Simulation summary

When LiIn2AsS2 in I-4m2, No. 119 is calculated with r2SCAN, the calculated band gap is 1.14 eV. When MgZnO2 in I41/amd (-2.25% biaxial strain in the (001) plane) is calculated with WC, the calculated band gap is 1.92 eV. In experiments on Mg0.5Zn0.5O (alloy), the band gap is 4.5 eV (film).